DFT results

r²SCAN gives F on O's site next to a vacancy of O in wurtzite BeO [P63mc] (charge +1, atom: Be with 2 O at 1.60 Å and 1 F at 2.09 Å, 1.4 Å from the defect) a QTAIM atomic charge of Be in the ground state of 0.37 e and a defect-induced change in the Bader charge on beryllium of -1.35 e.